r2SCAN+rVV10 run on amorphous-phase TiO2, reaction Ti-O + H2O → Ti-OH + H-O of one molecule with one Ti-O bond, at one 1.77 Å bond picked as typical, with the attacked Ti bonded to 6 O, and the leaving O to 2 Ti at an angle of 155° to the bond (remark: a learned potential made the glass; other bonds change too; the attacked bond doesn't fully break) finished: change in zero-point energy on reaction (from the free molecule and the empty glass) = 0.13 eV
r2SCAN+rVV10 run on 4H-SiC(000-1), otherwise H-terminated, reaction SiHCl(g) → SiHCl* (addition to dangling bonds; one Si atom bonds to the bare site) at a bare C atom, a neighbouring C bears H, 0.98 nm² cell finished: ZPE(product) − ZPE(separated reactants) = 0.10 eV
r2SCAN+rVV10 run on bare Al(111), reaction SiMe3* → SiMe2* + Me* (further dissociation; following SiMe3(NMe2) → SiMe3* + NMe2*; the grafted Si is bonded to one Al of the surface), 1.10 nm² cell (remark: the initial surface has a lower form) finished: zero-point vibrational contribution to the energy of reaction = -0.03 eV
r2SCAN+rVV10 run on amorphous Ta2O5, reaction Ta-O + NH3 → Ta-NH2 + H-O of one molecule with one Ta-O bond, at one 2.13 Å bond picked as typical, with the attacked Ta bonded to 6 O, and the leaving O to 3 Ta at angles of 98° and 147° to the bond (remark: a learned potential made the glass; other bonds change too; the attacked bond doesn't fully break) finished: change in zero-point energy on reaction (from the free molecule and the empty glass) = 0.13 eV
r2SCAN+rVV10 run on clean Si(001)-2×1, calculated in a cell of four dimers, reaction Si2H6(g) → SiH3* + SiH3* (dissociative adsorption; the two halves go to facing atoms of two dimer rows) at whichever two nearby dimer atoms give the lowest path (bare Si and bare Si), 1.18 nm² cell (remark: a state with two lone dangling bonds may have a lower, spin-polarized form; its electronic state is in doubt) finished: ZPE(product) − ZPE(separated reactants) = 0.06 eV
r2SCAN+rVV10 run on clean (10-10) facet of GaN, etch step HCl(g) → Cl (on 1 Ga) + H (on 1 N) (HCl splitting its H-Cl bond, starting over Ga and N), 0.99 nm² cell finished: ZPE correction to ΔE_rxn (product relative to separated reactants) = 0.17 eV
r2SCAN+rVV10 run on α-quartz SiO2(0001) with 9.7 geminal silanols per nm², etch step (*O)SiF3 + CF4(g) → *OCF3 + SiF4(g) (CF4 breaking the last Si-O back bond; once the site has reacted with 1 HF), 1.44 nm² cell finished: ZPE contribution to the overall reaction energy (reactants and products both separated) = -0.01 eV
r2SCAN+rVV10 run on NH2/NH-terminated a-Si3N4 (4.3 NH2 nm⁻², 4.3 NH nm⁻²), etch step (*N)3Si(NH2) + HF(g) + HF(g) → (*N)2SiF(NH2) + *NH + HF(g) (HF breaking the Si-N back bond, with a second HF as the proton's relay), at the Si that starts bonded to N at 1.72, N at 1.75, N at 1.77 and N at 1.77 Å, whose 1.77 Å bond breaks, 1.16 nm² cell (remark: its edge-sharing tetrahedra may be unusually reactive; one patch of a glass that a learned potential made; one site of one small amorphous model; the surface is metastable, as it has a lower form) finished: ZPE contribution to the overall reaction energy (reactants and products both separated) = 0.13 eV
r2SCAN+rVV10 run on Mo(110) bearing 3.6 terrace Br per nm², etch step *MoBr + *Br → MoBr2(g) (the Mo is an adatom, and takes Br from the terrace), 1.12 nm² cell (remark: the open-shell product is less sure) finished: zero-point contribution to ΔE_rxn to the separated products = -0.04 eV
r2SCAN+rVV10 run on otherwise clean Si(001)-2×1, with one P atom in the nearest like top site that isn't bonded to the site, reaction SiH2Cl* → SiHCl* + H* (decomposition of an adsorbed fragment; the group's H moves to a surface Si atom that is three or more bonds from its site, and its Si atom bonds to a surface Si atom that is two bonds from its site) at the two atoms of one dimer (Si-SiH2Cl and Si-Cl), 2.36 nm² cell (remark: a bare dimer is flat rather than buckled in some state) finished: zero-point vibrational contribution to the energy of reaction = 0.01 eV
r2SCAN+rVV10 run on amorphous-phase Hf2Si2O5N2, reaction Si-O + H2O → Si-OH + H-O of one molecule with one Si-O bond, at one 1.59 Å bond picked as typical, with the attacked Si bonded to 3 O and 1 N, and the leaving O to 2 Si at an angle of 171° to the bond (remark: a learned potential made the glass; other bonds change too; the attacked bond doesn't fully break) finished: change in zero-point energy on reaction (from the free molecule and the empty glass) = 0.11 eV
r2SCAN+rVV10 run on Si0.5Ge0.5(100)-(2×1), with one F on each dimer atom, etch step (*Si)2(*SiF)GeF + H(g) → (*Si)(*SiF)GeHF + *Si• (H• breaking the Ge-Si back bond, from the Ge side), at a site where one Ge atom starts bonded to F at 1.74, Si at 2.40, Si at 2.41, Si at 2.46 Å, 1.22 nm² cell (remark: one random arrangement of the alloy; other bonds change too) finished: ZPVE correction to ΔE_rxn (product relative to separated reactants) = 0.19 eV
r2SCAN+rVV10 run on clean NiAl(110) slab, etch step ClF3(g) → ClF (on 1 Al) + F (on 1 Al) + F (on 2 Al) (ClF3 breaking its Cl-F bond), 0.92 nm² cell finished: ZPVE correction to ΔE_rxn (product relative to separated reactants) = -0.03 eV
r2SCAN+rVV10 run on fivefold site of GaF3(01-12), ligand transfer F* + Al(CH3)3 → CH3* + AlF(CH3)2, which hands CH3 to a top Ga atom (originally bonded to 5 F), 2.01 nm² cell finished: zero-point contribution to the reaction energy with reactants and products both at infinite separation = 0.04 eV
r2SCAN+rVV10 run on Cl-terminated Ge(100)-(2×1), one Cl per dimer atom, etch step (*Ge)2(*GeCl)GeCl + H(g) → (*Ge)2GeHCl + *GeCl• (H• breaking the Ge-Ge dimer bond), 1.28 nm² cell finished: ZPVE correction to ΔE_rxn (product relative to separated reactants) = 0.19 eV
r2SCAN+rVV10 run on amorphous-phase Y2Si2O7, reaction Y-O + H2O → Y-OH + H-O of one molecule with one Y-O bond, at one 2.37 Å bond picked as typical, with the attacked Y bonded to 7 O, and the leaving O to 1 Si and 2 Y at angles of 87° and 129° to the bond (remark: a learned potential made the glass; other bonds change too; the attacked bond doesn't fully break) finished: change in zero-point energy on reaction (from the free molecule and the empty glass) = 0.14 eV
r2SCAN+rVV10 run on fluorine-passivated β-Ga2O3(010) with 11.6 fluorine atoms per nm², ligand transfer F* + BBr3 → Br* + BFBr2, which hands Br to a top Ga atom (originally bonded to 3 F and 2 O), 1.37 nm² cell (remark: the ligand ends on another atom; the surface is metastable, as it has a lower form) finished: zero-point contribution to the reaction energy with reactants and products both at infinite separation = 0.02 eV